SrZrSe3 (Pnma), (010) surface, 5.9 Å film / r2SCAN+D3(BJ) / calculated smallest direct gap 1.805 eV
ZnSn2 (Fm-3m), neutral Sn_i center, calculated in a cell of 24 atoms / vdW-DF3-opt1 (remark: doubtful) / density of states within about 0.4 eV of the Fermi level 0.476 states/eV per atom